Calculated properties

We ran r2SCAN meta-GGA on zinc solute at the Σ7 CSL symmetric tilt boundary (321)[-111] in fcc copper (substituting on the most open Cu site, one solute atom per 0.96 nm²) (remark: this method missed its lab check) and found that its segregation energy relative to a substitutional site in bulk Cu (negative = favorable segregation) is -0.13 eV.